{"compound": "PbMgCdCl6", "space_group": "P-31c, trigonal", "method": "r²SCAN with spin–orbit coupling", "valence spin splitting [meV]": 0.00, "valence spin splitting coefficient α [eV Å]": 0.00, "conduction spin splitting [meV]": 0.00, "conduction spin splitting coefficient α [eV Å]": 0.00}
{"compound": "PdAuBi6", "space_group": "R-3", "method": "r²SCAN+rVV10", "interband ε2 (3 eV)": 11, "interband ε2 (5 eV)": 3.7}